Crystal  Space group  Functional  Magnetic moment per atom [μB per atom]  measured
NaYb2OsO6  Pmn21  r2SCAN meta-GGA  0.1  -
Yb5Pb3  P63/mcm  r2SCAN meta-GGA  0.2  -
Cr1 Mg2 N3  Cmc2_1  r2SCAN meta-GGA  0.2  -
VO(SeO3)·H2O  P-1  r2SCAN+U+rVV10  0.0  -
O8 P2 Pu1 Sr1  C2/m  r2SCAN meta-GGA  0.3  -
weberite Na2NiInF7  -  r2SCAN+U  0.0  Na2NiInF7 (Imma): saturation moment per atom = 0.00245 μB (spontaneous moment, extrapolated to 0 K, magnetisation)
La6IrGe2  P-62m  r2SCAN meta-GGA  0.0  -
Cd1 Li2 Se4 U1  P2/m  r2SCAN meta-GGA  0.2  -
URh3B  Pm-3m  r2SCAN meta-GGA  0.4  -
C1 Co2 Mn1 Sc1  P4/mmm  r2SCAN meta-GGA  0.0  -
F6 K2 Na1 Ti1  Immm  r2SCAN+U  0.1  -
Cu1 Pu2 Rb1 S4  Cmcm  r2SCAN meta-GGA  0.0  -
Ca1 Fe1 O12 P3 Sn1  R3c  r2SCAN+U  0.0  -
Cl16 Cu3 Mn5  Cm  r2SCAN+U  0.2  -
K2MnI2Cl2  C2/m  r2SCAN+U+rVV10  0.0  -
K4 Np3 O12 Tl1  Im-3m  r2SCAN meta-GGA  0.0  -
Ag1 Cl6 Cs2 Hg1  I4/mmm  r2SCAN+rVV10  0.0  -
Cu1 S4 Ta1 V1  Imma  r2SCAN meta-GGA  0.0  -
CaVO3  C2/c  r2SCAN+U  0.0  -
Ba2CuGe2O7  P-421m  r2SCAN meta-GGA  0.0  -
C14H17Cl3CuN2O2  P-1  r2SCAN+rVV10  0.0  -
Cu2 S4 Ta1  P-42m  r2SCAN+rVV10  0.1  -
La3In2Al2  C2/m  r2SCAN meta-GGA  0.1  -
La5 Pt2 Sb1  I4/mcm  r2SCAN meta-GGA  0.1  -
LiGd4AuO8  Cmmm  r2SCAN meta-GGA  0.0  -
ZrVZn4  F-43m  r2SCAN meta-GGA  0.5  -
Ni3 Se4  P-1  r2SCAN meta-GGA  0.0  -
Fe1 Mn1 Sb1  F-43m  r2SCAN meta-GGA  0.7  -
Bi3 Mn2 O7  P2_1  r2SCAN+U  0.0  -
Al2 Co15 Y2  R-3m  r2SCAN meta-GGA  1.2  -
Cr1 Ni2 Rh3  Cmmm  r2SCAN meta-GGA  0.1  -
Y4Fe2InGe4  C2/m  r2SCAN meta-GGA  0.5  -